DFT results

| crystal | system | method | remark | result |
|---|---|---|---|---|
| AlN(10-10) with all Al on-top sites singly occupied by NH₂ and all N on-top sites by H | band of the rock of NH2 bonded to Al (mixed with the Al-N stretch of NH2 bonded to Al; 4 modes per cell) at the reacting site before the step N-H* + Hf(NMe2)4 → N-Hf(NMe2)3* + HNMe2, 0.9 nm² cell | r²SCAN+rVV10 | not checked against measurements; less sure, as it couples to atoms that were held | infrared intensity (per cell, field normal to the surface) 47 km/mol |
| bare Ru(0001) | band of the Zn-C stretch of CH2 bonded to C and Zn (one mode per cell) at the reacting site after the step ZnEt2 → ZnEt* + Et*, 1.0 nm² cell | r²SCAN+rVV10 | not checked against measurements; the product may have lower forms | infrared intensity (per cell, field normal to the surface) 5.5 km/mol |
| hydroxylated α-Al₂O₃(0001) (15.3 bridging OH/nm²) | band of the bend of OH bonded to two Al (the highest in wavenumber of 3 such; one mode per cell) at the reacting site after the step O-H* + (O)2MoF4* → (O)3MoF3* + HF (earlier: MoF6 binds at O-H and loses F as HF, then the grafted group loses F as HF to another O-H), 1.4 nm² cell | rev-vdW-DF2 | not checked against measurements; the product may have lower forms | infrared intensity (per cell, field normal to the surface) 6.2 km/mol |
| a-InGaZnO₄ (6.9 OH/nm²) | band of the O-H stretch of OH bonded to Ga (one mode per cell) at the reacting site before the step O-H* + O-SiH2(NEt2)* → (O)2SiH2* + HNEt2 (earlier: SiH2(NEt2)2 binds at O-H and loses NEt2 as HNEt2), 1.2 nm² cell | PBEsol | not checked against measurements; one small patch, and a learned potential made the glass; rough, from few k-points | infrared intensity (per cell, summed over both in-plane directions) 59 km/mol |
| β-Si3N4(0001) with 6.0 NH2 and 6.0 NH per nm² | band of the skeletal bend at CH bonded to two C and Ru (mixed with the bend of CH bonded to two C and Ru; skeletal bend at Ru bonded to five C and N; the higher in wavenumber of 2 such; 2 modes per cell) at the reacting site after the step N-H* + RuCp2 → N-Ru(C5H5)* + CpH, 1.5 nm² cell | PBEsol | not checked against measurements; the product may have lower forms; rough, from few k-points | infrared intensity (per cell, summed over both in-plane directions) 15 km/mol |
| bare hexagonal-structure La₂O₃(0001) slab | band of the antisymmetric La-O stretch of O bonded to three La and Si (2 modes per cell) at the reacting site after the step SiMe3(NMe2) → SiMe3* + NMe2*, 1.2 nm² cell | PBEsol | not checked against measurements; the product may have lower forms; less sure, as it couples to atoms that were held; rough, from few k-points | infrared intensity (per cell, summed over both in-plane directions) 250 km/mol |
| Al(111) with no preadsorbed species | band of the antisymmetric Si-C stretch of CH3 bonded to Si (one mode per cell) at the reacting site after the step SiMe3* → SiMe2* + Me* (earlier: SiMe3(NMe2) dissociates at its bond to NMe2), 1.1 nm² cell | r²SCAN+rVV10 | not checked against measurements; the product may have lower forms | infrared intensity (per cell, field normal to the surface) 0.2 km/mol |
| Si0.5Ge0.5(100), with OH on each dimer's Si and H on its Ge, on alternate sides of the row | band of the Mo-O stretch of O bonded to Mo and Si (mixed with the Si-O stretch of O bonded to Mo and Si; one mode per cell) at the reacting site after the step O-H* + MoO2Cl2 → O-MoO2Cl* + HCl, 1.2 nm² cell | r²SCAN+rVV10 | not checked against measurements; one random arrangement of the alloy; the product may have lower forms | infrared intensity (per cell, field normal to the surface) 140 km/mol |
| (101)-oriented alpha-cristobalite SiO₂ with 4.9 Q3 Si-OH surface sites per nm² | band of the O-H stretch of hydrogen-bonded OH bonded to Si (one mode per cell) at the reacting site before the step O-HfCl2(OH)* + H2O → O-HfCl(OH)2* + HCl (earlier: HfCl4 binds at O-H and loses Cl as HCl, then H2O replaces the grafted group's Cl with OH, releasing HCl), 1.6 nm² cell | PBEsol | not checked against measurements | infrared intensity (per cell, field normal to the surface) 330 km/mol |
| Mo(110) with no preadsorbed species | band of the in-plane vibration of H bonded to three Mo (mixed with the up-and-down vibration of H bonded to three Mo; 2 modes per cell) at the reacting site after the step SiH4 → SiH3* + H*, 1.1 nm² cell | r²SCAN+rVV10 | not checked against measurements; the product may have lower forms | infrared intensity (per cell, field normal to the surface) 0.1 km/mol |
| bare Ir(111) | band of the umbrella of CH3 bonded to Si (3 modes per cell) at the reacting site before the step SiMe3* → SiMe2* + Me* (earlier: SiMe3(NMe2) dissociates at its bond to NMe2), 1.0 nm² cell | r²SCAN+rVV10 | not checked against measurements | infrared intensity (per cell, field normal to the surface) 3.1 km/mol |
| hydroxylated monoclinic HfO2(-111), with 2.3 terminal OH and 2.3 bridging OH per nm² | band of the torsion of OH bonded to Hf (mixed with the Hf-O stretch of OH bonded to Hf; one mode per cell) at the reacting site before the step O-H* + AlMe3 → O-AlMe2* + CH4, 1.3 nm² cell | PBEsol | not checked against measurements | infrared intensity (per cell, field normal to the surface) 39 km/mol |
| bare (010) surface of β-Ga₂O₃ | band of the antisymmetric Ga-N stretch of N bonded to two C and two Ga (mixed with the skeletal bend at N bonded to two C and two Ga; skeletal bend at Ga bonded to N and three O; one mode per cell) at the reacting site after the step SiMe3(NMe2) → SiMe3* + NMe2*, 1.4 nm² cell | PBEsol | not checked against measurements; the product may have lower forms | infrared intensity (per cell, field normal to the surface) 3.2 km/mol |
| anatase TiO₂(001) surface carrying 4.7 terminal OH groups per nm² | band of the torsion of OH bonded to Ti (mixed with the bend of OH bonded to Ti; the higher in wavenumber of 2 such; one mode per cell), 1.3 nm² cell | rev-vdW-DF2 | not checked against measurements; the real surface's full reconstruction is left out | infrared intensity (per cell, field normal to the surface) 0.2 km/mol |
| Si(001)-2×1 with adsorbed H on all spectator sites | band of the Si-Cl stretch of Cl bonded to Si (mixed with the antisymmetric Si-C stretch of C bonded to four Si; 2 modes per cell) at the reacting site after the step SiH2Cl2(g) → SiH2Cl* + Cl* (at the two atoms of one dimer (bare Si and bare C)), 2.4 nm² cell | r²SCAN+rVV10 | not checked against measurements; the product may have lower forms; less sure, as it couples to atoms that were held | infrared intensity (per cell, field normal to the surface) 17 km/mol |
| adsorbate-free monoclinic ZrO₂(-111) | band of the skeletal bend at N bonded to two C and two Zr (mixed with the antisymmetric Zr-N stretch of N bonded to two C and two Zr; skeletal bend at Zr bonded to N and six O; the lower in wavenumber of 2 such; one mode per cell) at the reacting site after the step SiMe3(NMe2) → SiMe3* + NMe2*, 1.3 nm² cell | r²SCAN+rVV10 | not checked against measurements; the product may have lower forms; less sure, as it couples to atoms that were held | infrared intensity (per cell, field normal to the surface) 9.5 km/mol |
| otherwise H-passivated (110) surface of Ge | band of the scissor of BH2 bonded to two Ge (one mode per cell) at the reacting site after the step B2H6(g) → BH3* + BH3(g) (at two bonded surface atoms (bare Ge and bare Ge)), 1.4 nm² cell | r²SCAN+rVV10 | not checked against measurements; the product may have lower forms | infrared intensity (per cell, field normal to the surface) 31 km/mol |
| hydroxylated w-ZnO(0001) with a bridging OH density of 5.6 nm⁻² | band of the Zn-O stretch of OH bonded to Hf and Zn (mixed with the Zn-O stretch of O bonded to Hf and Zn; one mode per cell) at the reacting site after the step O-H* + HfCl4 → O-HfCl3* + HCl, 1.1 nm² cell | rev-vdW-DF2 | not checked against measurements; the slab has an unscreened polarization field; the product may have lower forms | infrared intensity (per cell, field normal to the surface) 1.3 km/mol |